compound	symmetry	method	remark	energy of mixing from GeSi2O6 and SnSi2O6 in the C222 structure [meV/atom]
SnGeSi4O12	C222	PBE	doubtful: it includes the strain energy of another functional's geometry	3.303